Computed values

| crystal | case | theory | Bader charge q of the tin atom [e] | Q_Bader(ligands, total) [e] | outward displacement of the Sn atom [Å] | shortest bond distance from the Sn atom to the surface [Å] | remaining back-bond count of the Sn atom to the surface |
|---|---|---|---|---|---|---|---|
| SnF4(001) | top Sn atom (originally bonded to 6 F) carrying 1 THF, 1.65 nm² cell | r²SCAN+rVV10 | 2.84 | 0.21 | 0.09 | 2.07 | 5 |